ωB97M-V//ωB97X-D3(BJ) run on electron-impact ion-pair formation from gas-phase InHF₂ giving InF₂⁺ and H⁻ (remark: not checked against measurements) finished: 0 K thermochemical limit for the reaction = 11.17 eV
B2GP-PLYP-D3(BJ)//ωB97X-D3(BJ) run on dissociative ionization of gaseous SiHFI into SiFI + H⁺ + 2 e⁻ by electron impact (remark: not checked against measurements) finished: 0 K thermochemical limit for the reaction = 15.52 eV
B2GP-PLYP-D3(BJ)//ωB97X-D3(BJ) run on the gas-phase dissociative ionization e⁻ + AlCl2(SH) → AlCl(SH)⁺ + Cl + 2 e⁻ (remark: not checked against measurements) finished: 0 K thermochemical limit for the reaction = 12.36 eV
ωB97M-V//ωB97X-D3(BJ) run on gas-phase dissociative ionization e⁻ + YCl2(OMe) → YCl2⁺ + OCH3 + 2 e⁻ (remark: not checked against measurements) finished: 0 K thermochemical limit for the reaction = 11.62 eV
B2GP-PLYP-D3(BJ)//ωB97X-D3(BJ) run on the gas-phase dissociative electron attachment e⁻ + AlMe2(acac) → AlMe2 + acac⁻, acac: acetylacetonato (remark: not checked against measurements) finished: 0 K thermochemical limit for the reaction = 3.20 eV
ωB97M-V//ωB97X-D3(BJ) run on gas-phase dissociative ionization e⁻ + GaCl3(NCMe) → GaCl2(NCMe) + Cl⁺ + 2 e⁻, NCMe: acetonitrile (remark: not checked against measurements) finished: 0 K thermochemical limit for the reaction = 17.42 eV
B2GP-PLYP-D3(BJ)//ωB97X-D3(BJ) run on gas-phase dissociative electron attachment e⁻ + GaMe2(NMe2) → GaMe(NMe2) + CH3⁻ (remark: not checked against measurements) finished: 0 K thermochemical limit for the reaction = 3.27 eV
r2SCAN-D4//ωB97X-D3(BJ) run on the gas-phase dissociative electron attachment e⁻ + WHF4 → WHF3⁻ + F (remark: not checked against measurements; a ground state's spin is unsure) finished: 0 K thermochemical limit for the reaction = 3.84 eV
CCSD(T)//ωB97X-D3(BJ) run on electron-induced heterolytic cleavage C₂H₅Cl → CH₂ClCH₂⁺ + H⁻ with isomerization of the cation in the gas phase, parent molecule: chloroethane (remark: not checked against measurements) finished: 0 K thermochemical limit for the reaction = 11.26 eV
CCSD(T)//ωB97X-D3(BJ) run on Co(OH)⁻ formation by electron attachment to gas-phase CoO(OH) with loss of a neutral oxygen atom (remark: not checked against measurements; some of this molecule's thresholds have a large triples correction) finished: 0 K thermochemical limit for the reaction = 3.43 eV
ωB97M-V//ωB97X-D3(BJ) run on gas-phase dissociative ionization e⁻ + Sn(CH2tBu)Cl3 → SnCl3⁺ + CH2tBu + 2 e⁻ (remark: not checked against measurements) finished: 0 K thermochemical limit for the reaction = 11.58 eV
r2SCAN-D4//ωB97X-D3(BJ) run on the gas-phase dissociative electron attachment e⁻ + MeNO2 → CH2NO2 + H⁻, parent molecule: nitromethane (remark: not checked against measurements) finished: 0 K thermochemical limit for the reaction = 3.36 eV